1. bare Rh(111), band of the antisymmetric Mo-O stretch of O bonded to Mo and Rh (one mode per cell) at the reacting site before the step MoO2Cl* → MoO2* + Cl* (earlier: MoO2Cl2 dissociates at its bond to Cl), 1.0 nm² cell: r²SCAN+rVV10 (remark: not checked against measurements) out-of-plane IR intensity per cell 0.0 km/mol
2. Q³ α-cristobalite SiO₂(101) surface (4.9 SiOH nm⁻²), band of the Ru-C stretch of CH bonded to two C and Ru (one mode per cell) at the reacting site before the step O-Ru(C5H5)* + H2O + H2O → O-Ru(OH)* + CpH + H2O (earlier: RuCp2 binds at O-H and loses Cp as CpH), 1.6 nm² supercell: GGA-PBEsol (remark: not checked against measurements; less sure, as it couples to atoms that were held; rough, from few k-points) in-plane IR intensity per cell (x + y) 2.9 km/mol
3. hydroxylated alpha-Al₂O₃ (0001) carrying 15.3 × 10¹⁴ bridging OH/cm², band of the bend of CH bonded to two C and Ru (the 4th highest in wavenumber of 5 such; 2 modes per cell) at the reacting site after the step O-H* + RuCp2 → O-Ru(C5H5)* + CpH, 1.4 nm² supercell: r²SCAN+rVV10 (remark: not checked against measurements; the product may have lower forms) out-of-plane IR intensity per cell 16 km/mol
4. Si(001)-2×1 surface without adsorbates, band of the twist of GeH2 bonded to two Ge (one mode per cell) at the reacting site after the step Ge2H6(g) → Ge2H5* + H* (at neighbouring atoms of two dimers in one row (bare Si and bare Ge)), 2.4 nm² supercell: GGA-PBEsol (remark: not checked against measurements; the product may have lower forms) out-of-plane IR intensity per cell 1.0 km/mol
5. Ge(110) with adsorbed H covering the rest of the surface, band of the torsion of SiH bonded to Ge (mixed with the bend of H bonded to Ge and Si; one mode per cell) at the reacting site after the step SiH3* → SiH* + H2(g) (at two bonded surface atoms (Ge-SiH3 and Ge-H)), 1.4 nm² supercell: rev-vdW-DF2 (remark: not checked against measurements; the product may have lower forms) out-of-plane IR intensity per cell 0.2 km/mol
6. amorphous InGaZnO₄ surface with 6.9 OH groups per nm², band of the O-H stretch of hydrogen-bonded OH bonded to Ga (one mode per cell) at the reacting site after the step O-H* + Si(OEt)4 → O-Si(OEt)3* + EtOH, 1.2 nm² supercell: rev-vdW-DF2 (remark: not checked against measurements; one small patch, and a learned potential made the glass; the product may have lower forms) out-of-plane IR intensity per cell 47 km/mol
7. bare m-HfO₂(1̄11), band of the antisymmetric Hf-O stretch of O bonded to three Hf (mixed with the antisymmetric Hf-O stretch of O bonded to two Hf; skeletal bend at Hf bonded to seven O; one mode per cell) at the reacting site after the step HfCl3* → HfCl2* + Cl* (earlier: HfCl4 dissociates at its bond to Cl), 1.3 nm² supercell: rev-vdW-DF2 (remark: not checked against measurements; the product may have lower forms; less sure, as it couples to atoms that were held) out-of-plane IR intensity per cell 1.9 km/mol
8. hydroxylated (1̄11) face of monoclinic-phase ZrO₂ with bridge-bonded OH at an areal density of 4.5 nm⁻², band of the O-H stretch of OH bonded to Hf and two Zr (one mode per cell) at the reacting site before the step O-HfCl3* + H2O → O-HfCl2(OH)* + HCl (earlier: HfCl4 binds at O-H and loses Cl as HCl), 1.3 nm² supercell: rev-vdW-DF2 (remark: not checked against measurements) out-of-plane IR intensity per cell 8.4 km/mol
9. β-Si3N4(0001) with 6.0 NH2 and 6.0 NH per nm², band of the Si-N stretch of NH2 bonded to Si (mixed with the motion of the slab's own bonds; 6 modes per cell) at the reacting site before the step N-H* + HfBr4 → N-HfBr3* + HBr, 1.5 nm² cell: GGA-PBEsol (remark: not checked against measurements) out-of-plane IR intensity per cell 83 km/mol
10. otherwise H-covered 4H-SiC(000-1) with bilayer steps, band of the bend of CH bonded to three Si (2 modes per cell) at the reacting site after the step SiH4(g) → SiH3* + H* (at an atom of a step's edge and the lower terrace's nearest (bare Si and bare C); with very narrow terraces), 2.6 nm² supercell: GGA-PBEsol (remark: not checked against measurements; the product may have lower forms) out-of-plane IR intensity per cell 0.2 km/mol
11. AlN(101̄0) surface with each top-layer Al capped by one NH₂ and each top-layer N by one H, band of the N-C stretch of CH2 bonded to C and N (mixed with the N-C stretch of CH3 bonded to N; 2 modes per cell) at the reacting site after the step N-H* + Hf(NEtMe)4 → N-Hf(NEtMe)3* + HNEtMe, 0.9 nm² supercell: GGA-PBEsol (remark: not checked against measurements; the product may have lower forms; rough, from few k-points) in-plane IR intensity per cell (x + y) 110 km/mol
12. bare Mo(110), band of the C-H stretch of CH bonded to two C and two Mo (4 modes per cell) at the reacting site after the step RuCp2 → Ru(C5H5)* + C5H5*, 1.1 nm² cell: rev-vdW-DF2 (remark: not checked against measurements; the product may have lower forms) out-of-plane IR intensity per cell 0.6 km/mol
13. bare Ir(111), band of the Mo-Cl stretch of Cl bonded to Mo (one mode per cell) at the reacting site before the step MoO2Cl* → MoO2* + Cl* (earlier: MoO2Cl2 dissociates at its bond to Cl), 1.0 nm² cell: r²SCAN+rVV10 (remark: not checked against measurements) out-of-plane IR intensity per cell 49 km/mol
14. bare MgO(100) surface, band of the rock of CH3 bonded to N (the highest in wavenumber of 3 such; one mode per cell) at the reacting site after the step SiMe3(NMe2) → SiMe3* + NMe2*, 1.4 nm² supercell: HSE06-D3(BJ) (remark: not checked against measurements; the product may have lower forms) out-of-plane IR intensity per cell 5.6 km/mol
15. clean (0001) surface of ruthenium, band of the antisymmetric C-H stretch of CH2 bonded to O and Ru (one mode per cell) at the reacting site after the step OMe* → H2C=O* + H* (earlier: OMe is adsorbed alone), 1.0 nm² supercell: rev-vdW-DF2 (remark: not checked against measurements; the product may have lower forms) out-of-plane IR intensity per cell 0.0 km/mol
16. clean (111) surface of copper, band of the up-and-down vibration of H bonded to three Cu (one mode per cell) at the reacting site after the step EtSH → SEt* + H* (EtSH dissociates at a bond to H), 0.9 nm² supercell: r²SCAN+rVV10 (remark: not checked against measurements; the product may have lower forms) out-of-plane IR intensity per cell 0.6 km/mol